HSE06 run on Mg6S5Se in C2/m finished: lattice thermal conductivity along the a axis at room temperature from the Boltzmann transport equation with HSE06 = 6.02 W/mK, bb component of the lattice thermal conductivity tensor at room temperature (BTE with HSE06 force constants) = 5.66 W/mK, component of the lattice thermal conductivity tensor along c at room temperature (DFT-HSE06, BTE) = 6.07 W/mK, cutoff MFP giving half of the total lattice thermal conductivity at room temperature by the BTE with the HSE06 hybrid functional = 38.2 nm, average isotopically pure lattice thermal conductivity at room temperature (BTE, HSE06) = 5.91 W/mK, fractional four-phonon scattering rate Γ_4/Γ_tot of heat-carrying phonons at room temperature from the HSE06 Boltzmann transport equation (BTE) = 10.4 %
HSE06+D3 run on B2BeCN4 in P-6 finished: lattice thermal conductivity along the a axis at room temperature from the Boltzmann transport equation with HSE06 = 173.40 W/mK, bb component of the lattice thermal conductivity tensor at room temperature (BTE with HSE06 force constants) = 173.40 W/mK, component of the lattice thermal conductivity tensor along c at room temperature (DFT-HSE06, BTE) = 2.00 W/mK, fractional four-phonon scattering rate Γ_4/Γ_tot of heat-carrying phonons at room temperature from the HSE06 Boltzmann transport equation (BTE) = 4.4 %, phonon thermal conductivity in the direction of highest conductivity at room temperature from HSE06 Boltzmann transport calculations = 173.40 W/mK, cutoff MFP giving half of the total lattice thermal conductivity at room temperature by the BTE with the HSE06 hybrid functional = 58.5 nm
HSE06 run on MgP4 in P21/c finished: lattice thermal conductivity along the a axis at room temperature from the Boltzmann transport equation with HSE06 = 6.74 W/mK, bb component of the lattice thermal conductivity tensor at room temperature (BTE with HSE06 force constants) = 7.89 W/mK, component of the lattice thermal conductivity tensor along c at room temperature (DFT-HSE06, BTE) = 9.03 W/mK, cutoff MFP giving half of the total lattice thermal conductivity at room temperature by the BTE with the HSE06 hybrid functional = 48.9 nm, average isotopically pure lattice thermal conductivity at room temperature (BTE, HSE06) = 7.85 W/mK, fractional four-phonon scattering rate Γ_4/Γ_tot of heat-carrying phonons at room temperature from the HSE06 Boltzmann transport equation (BTE) = 10.0 %
HSE06 run on Na4Tl4Al6Si6O24BrF in R3 finished: lattice thermal conductivity along the a axis at room temperature from the Boltzmann transport equation with HSE06 = 1.29 W/mK, bb component of the lattice thermal conductivity tensor at room temperature (BTE with HSE06 force constants) = 1.29 W/mK, component of the lattice thermal conductivity tensor along c at room temperature (DFT-HSE06, BTE) = 1.26 W/mK, cutoff MFP giving half of the total lattice thermal conductivity at room temperature by the BTE with the HSE06 hybrid functional = 10.0 nm, average isotopically pure lattice thermal conductivity at room temperature (BTE, HSE06) = 1.28 W/mK, fractional four-phonon scattering rate Γ_4/Γ_tot of heat-carrying phonons at room temperature from the HSE06 Boltzmann transport equation (BTE) = 18.7 %